- Ca2Mg(PO4)2·2H2O in P-1: r²SCAN stiffness coefficient c11 172 GPa, stiffness coefficient c12 53.2 GPa, stiffness coefficient c13 38.1 GPa, stiffness coefficient c22 176 GPa, stiffness coefficient c23 58.1 GPa, stiffness coefficient c33 153 GPa
- Gd6C3Cl5 in C2/m, monoclinic: r²SCAN stiffness coefficient c44 31.2 GPa, stiffness coefficient c55 16.7 GPa, stiffness coefficient c66 41.9 GPa, stiffness coefficient c15 0.1 GPa, stiffness coefficient c25 -5.7 GPa, stiffness coefficient c35 -8.1 GPa
- NbHf3C4 in Cmmm, orthorhombic: r²SCAN stiffness coefficient c44 198 GPa, stiffness coefficient c55 222 GPa, stiffness coefficient c66 198 GPa
- C5H4N2O5Sr in P21/c, monoclinic: r²SCAN+rVV10 stiffness coefficient c46 5.0 GPa